First-principles data

rev-vdW-DF2 gives Al(Me-amd)(CH<sub>3</sub>)<sub>2</sub>/RuAl(110) (Al/Ru termination) (Me-amd: N,N'-dimethylacetamidinate) (remark: some starts fell apart, so it may be short-lived) a smallest bond length between Al of the adsorbate and Ru of the surface of 2.51 angstrom, a nearest-neighbour distance from adsorbate Al to surface Al of 2.68 angstrom, a smallest bond length between C of the adsorbate and Ru of the surface of 2.38 angstrom, a smallest bond length between N of the adsorbate and Al of the surface of 2.01 angstrom, a smallest bond length between N of the adsorbate and Ru of the surface of 2.28 angstrom and a longest Al–C bond in the adsorbed species of 2.12 angstrom.